Calculated properties

Compound, Method, Perpendicular height of iridium measured from the outermost atoms of the clean surface [Å], Ir off-centering distance [Å], Shortest Ir–Rh distance [Å], Shortest Ir–Al distance [Å], QTAIM charge of Ir [e], Maximum relaxation distance of any host atom [Å]
substitutional Ir at the Al site 4.3 Å below the Al/Rh-terminated RhAl(110) surface, rev-vdW-DF2, -4.28, 0.04, 2.61, 2.94, -0.57, 0.10